Simulation summary

crystal & system & functional & remark & result \\
\hline
In-Zn-O in the amorphous phase (In:Zn at. ratio 1:2) & O atom (bonded to 2 In and 2 Zn; to 3 In and 2 Zn without the defect; 3.41 Å from the defect) at an O vacancy (charge +2; the missing O was bonded to 4 In; nearest metals In at 2.4 Å, In at 2.4 Å, In at 2.5 Å, In at 2.7 Å and Zn at 3.0 Å) & r2SCAN & such values missed their lab check; a learned potential made the glass; the structure isn't a minimum in HSE06 & oxygen-17 quadrupolar coupling C_Q -1.56 MHz; quadrupole asymmetry parameter η 0.60 \\
amorphous InGaZnO4 (cooled at 3 K/ps) & O atom (bonded to 1 In, 2 Ga and 1 Zn; 3.24 Å from the defect) at interstitial H (charge -1; as H on metal; nearest metals Zn at 1.7 Å, Zn at 1.9 Å, In at 2.2 Å, Ga at 2.7 Å and Ga at 3.1 Å) & LAK on r2SCAN geometries & such values missed their lab check; a learned potential made the glass; usually not the lowest form at this charge; includes a lasting rearrangement of the glass & oxygen-17 quadrupolar coupling C_Q 2.74 MHz \\
In-Ga-Zn oxide (amorphous, 2:1:1 metal atomic ratio) & O atom (bonded to 1 In, 1 Ga and 1 Zn; 2.93 Å from the defect) at interstitial H (charge -1; as a hydroxyl; nearest metals Zn at 2.1 Å, Zn at 2.3 Å, Ga at 2.3 Å, In at 2.7 Å and In at 3.0 Å) & LAK on r2SCAN geometries & such values missed their lab check; a learned potential made the glass; it may ionize in a larger cell; metals trap two of the electrons, and in HSE06 such forms are almost never as stable as charge +1 & oxygen-17 quadrupolar coupling C_Q 4.61 MHz \\
In-Ga-Zn oxide (amorphous, 3:1:2 metal atomic ratio) & O atom (bonded to 4 In at 2.11 to 2.30 Å), defect-free, quenched sample 5 & LAK on r2SCAN geometries & such values missed their lab check; a learned potential made the glass & oxygen-17 quadrupolar coupling C_Q -2.82 MHz \\